DFT results

Q: What does HSE06+D3(BJ) give for H2SeCl [No. 1] (at 2 GPa)?
A: The theoretical lowest direct bandgap is 3.862 eV.